Formula  Symmetry  Case  Theory  Remark  Result
OH/H-terminated Ge(100)-(2×1) (one of each per dimer, all OH on the same side of the dimer row)  -  F atom (in F5W; bonded to W) of the adsorbed product of the step O-H* + WF6 → O-WF5* + HF, surface coverage 0.78 nm⁻²  r2SCAN on r2SCAN+rVV10 geometries  the product may have lower forms; less sure, as electrons probably drifted into a level that the hole pulls down  final-state partial charge on F from Bader analysis, including the charge of the core hole 0.04 e; core-hole-induced increase in the adsorbate's Bader electron count (overestimates CT) 0.46
pristine (11$\bar{2}$0) facet of AlN  -  neutral Zn atom on Al's site, slab area 1.07 nm² per cell  r2SCAN+rVV10  charges from the smooth valence density  Bader charge of the Zn atom (in the top atomic layer) 1.08 e; Bader charge of the Zn atom (in the second atomic layer) 1.09 e; Bader charge of the Zn atom (in the third atomic layer) 1.08 e; Bader charge of the Zn atom (in the fourth atomic layer) 1.08 e; Bader charge of the Zn atom (in the fifth atomic layer) 1.09 e
diffusion of the O self-interstitial along the Σ13 (510)[001] symmetric tilt grain boundary in rock-salt MgO  -  defect charge state -2  DD-PBE0  the same calculation in r2SCAN missed its lab check; no finite-size charge correction; a carrier is delocalized, so it depends on the cell's size; not relaxed in its magnetic state; may depend on the cell's width  migration barrier along [1$\bar{5}$0] 5.55 eV; minimum migration barrier over directions, relative to the bulk value 0.17 eV
Hf interstitial in a-Ni$_{50}$Zr$_{50}$  -  atom relaxed after insertion at the largest voids, unweighted mean over sites  PBEsol on r2SCAN geometries  the same calculation in r2SCAN missed its lab check; a learned potential made the glass; other atoms move most in some hops; single hops understate the barrier to diffusion  lowest hopping barrier (single jump) 1.17 eV
amorphous In-Ga-Zn oxide (In:Ga:Zn = 2:1:3)  -  O atom (bonded to 4 Zn at 1.97 to 2.10 Å), defect-free, quenched sample 3  r2SCAN  such values missed their lab check; a learned potential made the glass  ¹⁷O quadrupole coupling constant (C_Q) 2.50 MHz; asymmetry η$_{Q}$ of the quadrupole coupling tensor 0.72
silicon vacancy near the interface of HfO$_{2}$/SiO$_{2}$ on the (110) surface of Si  -  site coordinated to 4 Si in the Si layer, 4.4 Å below its upper (110) interface with SiO$_{2}$ (interface 1)  HSE06  one site in one model  net magnetic moment (spin only) in charge state +1 1 Bohr magnetons; shortest distance between Si atoms on opposite sides of the vacancy, charge state +1 2.78 Å; largest Hirshfeld atomic magnetic moment, on Si, in charge state +1 0.48 Bohr magnetons
clean silicon (100) surface with p(2×2) dimer buckling  -  gain peak (mostly the symmetric C-H stretch of CH3 bonded to Si) in the infrared difference spectrum (after less before, reacting groups only, field normal to the surface, 20 cm-1 line width) of the step SiMe3Cl → SiMe3* + Cl*, supercell cross-section 1.2 nm²  r2SCAN+rVV10  not checked against measurements; the product may have lower forms  IR intensity gained per cell (single-line equivalent at equal height) 2.1 km/mol
amorphous In-Ga-Zn oxide (In:Ga:Zn = 1:1:2)  -  O atom (of a hydroxyl; neighbours Zn at 2.08 Å (which has 4 O), Zn at 2.11 Å (4 O), In at 2.13 Å (5 O); H at 0.988 Å; 0.99 Å from the defect) at interstitial H (charge +1; as a hydroxyl; nearest metals Zn at 2.4 Å, Zn at 2.6 Å, Ga at 2.6 Å, In at 2.8 Å and Ga at 2.8 Å), 1 eV broadening, energy scale calibrated to ZnO's measured peak  r2SCAN with a full core hole  such values missed their lab check; a learned potential made the glass  O K-edge absorption threshold (taken at a cross-section of 0.25 Mb) 533.31 eV; normalized first moment of the O K-edge XAS spectrum over 528–548 eV 539.52 eV; photon energy at the only peak of the oxygen K-edge X-ray absorption spectrum 539.0 eV
SiO$_{2}$ on pseudomorphic Si$_{0.75}$Ge$_{0.25}$(001) with the in-plane lattice constant of Si  -  Si dangling bond (backed by two Si and one Ge, a centre of the Pb family) with added CH3 near the interface, 0.9 Å deep in Si$_{0.75}$Ge$_{0.25}$, measured from interface 1  r2SCAN  one site in one model; shallow levels aren't counted; a lower structure may be missing; its depth differs with its charge  equilibrium defect charge state across the full band gap of Si$_{0.75}$Ge$_{0.25}$ 0.00 e
Ge on Si's site near the interface of SiO2 on Si3N4  -  0.9 Å into the amorphous SiO2 from interface 2, at a site bonded to 1 N + 3 O  HSE06  one site in one model; this method missed its lab check  defect effective U parameter centered on charge state -1 -0.25 eV
an adlayer of Me-amd on Al/Ru-terminated RuAl(110)  -  1.01 nm² cell, Me-amd: N,N'-dimethylacetamidinate  rev-vdW-DF2  -  work function at an adsorbate density of 3.9 nm⁻² 2.80 eV; mean Bader partial charge summed over each adsorbate, at 3.9 adsorbates per square nanometer -0.52 e
zinc-blende indium phosphide  No. 216  carbon atom occupying a phosphorus lattice site complexed with a carbon atom occupying a phosphorus lattice site, charge +2, Cs symmetry, local vibrational mode: the 5th highest of 5, in a phonon gap  r2SCAN  its lab check passed, but had no case like this  harmonic vibrational frequency shift on substituting ¹³C for both ¹²C atoms of the defect -3.8 cm-1
amorphous In-Zn mixed oxide with a molar In-to-Zn ratio of 1:3  -  O atom (bonded to 1 In and 3 Zn; 3.88 Å from the defect) at interstitial H (charge -1; as H on metal; nearest metals Zn at 1.6 Å, Zn at 1.7 Å, Zn at 2.8 Å, Zn at 3.1 Å and Zn at 3.2 Å)  r2SCAN  not checked against measurements; a learned potential made the glass; usually not the lowest form at this charge; includes a lasting rearrangement of the glass; without the cell's charged background, about 0.2 eV higher per unit of positive charge; with the core hole its sign may differ  O 1s BE shift (initial state only) vs. mean O BE of the defect-free film 0.23 eV; initial-state oxygen 1s core-electron binding energy minus that of the same atom without the defect -0.69 eV
α-cristobalite SiO$_{2}$(101) slab bearing 4.9 single silanols (≡Si-OH) per square nanometer of surface  -  band of the antisymmetric B-Cl stretch of Cl bonded to B (mixed with the skeletal bend at B bonded to two Cl and O; one mode per cell) at the reacting site after the step O-SiMe3* + BCl3 → O-BCl2* + SiMe3Cl (earlier: SiMe3(NMe2) binds at O-H and loses NMe2 as HNMe2), supercell cross-section 1.6 nm²  PBEsol  not checked against measurements; the product may have lower forms; rough, from few k-points  per-cell infrared absorption intensity summed over x and y in the surface plane 160 km/mol
B-Nb2O5  C2/c  interstitial Ar, with the pure elements as reservoirs  rev-vdW-DF2 with HSE06 band edges  a lower state may be missing; not checked against measurements  defect formation energy at mid-gap 4.40 eV; ground-state defect charge for E$_{F}$ − E$_{V}$ = E$_{g}$/2 0.00 e
amorphous In-Zn mixed oxide with a molar In-to-Zn ratio of 1:2  -  O atom (bonded to 4 In; 3.43 Å from the defect) at an O vacancy holding two H (charge 0; as two H on metals; the missing O was bonded to 2 In and 2 Zn; nearest metals Zn at 1.9 Å, In at 2.4 Å, Zn at 2.6 Å, In at 2.8 Å and Zn at 3.0 Å)  HSE06 on r2SCAN geometries  such values missed their lab check; a learned potential made the glass  ¹⁷O quadrupole coupling constant (C_Q) 2.27 MHz
amorphous In-Ga mixed oxide with a molar In-to-Ga ratio of 1:1  -  O atom (neighbours Ga at 1.91 Å (which has 4 O), Ga at 1.97 Å (5 O), In at 2.11 Å (5 O)), defect-free quenched configuration #7, spectral broadening 1 eV, measured ZnO peak used as the energy calibration standard  LAK with a full core hole on r2SCAN geometries  such values missed their lab check; a learned potential made the glass  O K-edge absorption threshold (taken at a cross-section of 0.25 Mb) 531.89 eV; normalized first moment of the O K-edge XAS spectrum over 528–548 eV 538.70 eV; O K-edge NEXAFS peak position (1st of 4) 533.3 eV; energy of the 2nd of 4 peaks in the O K-edge XANES 538.6 eV; O K-edge XANES peak position (peak 3 of 4) 540.9 eV; O K-edge XAS peak position (4th of 4 peaks) 544.5 eV
amorphous multicomponent oxide with In, Ga and Zn cations in a mole ratio of 3:2:1  -  O atom (bonded to 2 Ga and 1 Zn; 2.70 Å from the defect) at interstitial H (charge -1; as H on metal; nearest metals Ga at 1.7 Å, Ga at 1.9 Å, Ga at 2.8 Å, Ga at 2.9 Å and In at 3.3 Å)  r2SCAN  not checked against measurements; a learned potential made the glass; usually not the lowest form at this charge; without the cell's charged background, about 0.2 eV higher per unit of positive charge; with the core hole its sign may differ  O 1s BE shift (initial state only) vs. mean O BE of the defect-free film -0.12 eV; initial-state oxygen 1s core-electron binding energy minus that of the same atom without the defect -0.09 eV
the gas-phase protolysis MoO2I2 + CH3CH(CH3)OH → MoO2(CH3CH(CH3)O)I + HI  -  -  transition-state theory with Eckart tunneling on ωB97M-V//ωB97X-D3(BJ)  this method missed its lab check on rates  log10(k$_{∞}$/k$_{coll}$) at 100 °C -10.4; log10(k$_{∞}$/k$_{coll}$) at 200 °C -9.5; log10(k$_{∞}$/k$_{coll}$) at 300 °C -9.0; log10(k$_{∞}$/k$_{coll}$) at 400 °C -8.6
reaction Ir(EtCp)(chd)* → Ir(EtCp)* + chd* on Ir(111) precovered with 5.6 CO per nm²  -  1.61 nm² cell, chd: 1,3-cyclohexadiene  harmonic transition-state theory on r2SCAN+rVV10//rev-vdW-DF2  the same calculation in rev-vdW-DF2 missed its lab check on clean surfaces' barriers; the barrier may be too high, as the path starts above the reactants' lowest state; DFT didn't follow the whole path; may be too fast, as any rise to the separated fragments isn't counted  decadic logarithm of the forward rate coefficient in s⁻¹ at 200 °C -2.0; decadic logarithm of the forward rate coefficient in s⁻¹ at 300 °C 0.6; decadic logarithm of the forward rate coefficient in s⁻¹ at 400 °C 2.4
antipolar orthorhombic (Pbca) ZrO$_{2}$ doped with 3.12 cat.% Be, charge-compensated by oxygen vacancies on 1.56% of the O sites  -  polar-phase (111) in-plane lattice, ε$_{∥}$ = 0%, this phase in its lowest-energy epitaxial orientation, single quasirandom Zr$_{31}$BeO$_{63}$ supercell  r2SCAN+rVV10  not checked against measurements  energy relative to the polar orthorhombic Pca2_1 film -8.1 meV per formula unit
hydrolysis of the Si–O bond in the SiO$_{2}$ cluster model Si(OH)$_{3}$-OSi(OSiH$_{3}$)$_{3}$ by H2O in aqueous solution  -  pure water, 3 explicit water molecules added, via the associative pathway  ωB97M-V/SMD//B3LYP-D4  this method missed its lab check; in ωB97M-V/SMD it lies below a neighboring minimum, so is no barrier from that side  free energy of the Si–O bond-forming transition state TS1 relative to the isolated reactants at 25 °C 46.9 kJ/mol; TS2 free energy referenced to the free reactants (H-transfer step, T = 25 °C) 75.0 kJ/mol; free energy of the Si–O bond-breaking transition state TS4 relative to the isolated reactants at 25 °C 71.8 kJ/mol
clean rutile-TiO$_{2}$(110) slab  -  F atom (in F4Mo; bonded to Mo, and to Ti of the surface) of reacted MoF6 (split into F4MoO (with O from the slab, on O and Ti) and 2 × F (on Ti)), surface coverage 0.87 nm⁻²  r2SCAN+rVV10  other products may be lower  bond length d(F-Mo) 2.26 Å; F–Ti bond length to the surface 1.87 Å; vertical offset Δz from the highest non-H atom of the pre-adsorption surface 0.6 Å
2H-tungsten diselenide  No. 194  chlorine atom occupying a selenium lattice site complexed with a chlorine atom occupying a selenium lattice site, 2H polytype, at the measured lattice, charge -1, C2v but nearly D3h symmetry  HSE06  -  ⟨d(Cl–W)⟩ over 3 neighbours of the defect's second Cl atom 2.529 Å; mean separation of one of the defect's two chlorine atoms from 3 neighbouring tungsten atoms 2.529 Å